Q: What does r2SCAN+SOC give for the (0001) surface of Nb3S4 (space group P63/m) (8.4 Å film)?
A: The electronic density of states near the Fermi level (within about 0.2 eV) is 0.625 states/eV per atom.

Q: What does PBEsol give for the (010) surface of orthorhombic PtSi (space group Pnma) (9.0 Å film)?
A: The specific surface energy is 1.70 J m⁻².

Q: What does SCAN give for the (100) NbNO surface (space group #109) (3.9 Å film) (remark: doubtful: it includes the strain energy of another functional's geometry)?
A: The specific surface energy is 0.69 J m⁻².

Task: estimate the PBE+D3 result for a Zn-for-Ga substitution in Ga2InAs2Sb (space group #8) (under -1% of biaxial strain in the (001) plane (on the ordered crystal's own axes), 1 in 10) (remark: doubtful: it includes the strain energy of another functional's geometry).
Answer: substitution energy E_sub 0.21 eV

Task: estimate the PBEsol result for a Pd-for-Cu substitution in Cu2O (space group #224) (1 in 32).
Answer: calculated occupied-unoccupied gap 0.000 eV

Task: estimate the PBE result for a Se-for-P substitution in Al4P3N (space group #215) (1 in 12).
Answer: cell parameter a 5.230 Å, mean dopant-site bond length (CN = 4) 2.500 Å and change in cell volume per atom 0.892 %

Task: estimate the PBEsol result for NbTaY2O8 (space group #1).
Answer: orientationally averaged effective hole mass (harmonic average) 1.832 m_e and energy of mixing ΔE_mix (reference states: YNbO4 and YTaO4, both in space group P21) 0.374 meV per atom

Task: estimate the PBEsol result for Mg10CdPb (space group P-62m).
Answer: bulk modulus 40 GPa

Q: What does PBEsol give for Si substituting for P in Nb2AsP (space group Imm2) (11.1% Si)?
A: The cell parameter a is 3.369 Å, the lattice constant b is 3.403 Å, the cell parameter along the c axis is 11.44 Å, the mean dopant-site bond length (CN = 6) is 2.575 Å and the change in cell volume per atom is 0.343 %.

Task: estimate the r²SCAN result for CrZrO3 (space group Pnma) (remark: not the ground state).
Answer: cell parameter a 5.331 Å, lattice constant b 9.178 Å and cell parameter along the c axis 4.879 Å

Q: What does rev-vdW-DF2 give for a freestanding sheet of 1T-TiSSe (1 layer)?
A: The electronic density of states near the Fermi level (within about 0.2 eV) is 0.245 states/eV per atom.

Q: What does PBE+D3(BJ) give for AsF5 (space group I4/m)?
A: The direction-averaged optical dielectric constant is 2.155, the static refractive index n(0) averaged over directions is 1.468 and the signed birefringence (nε − nω) is 0.091.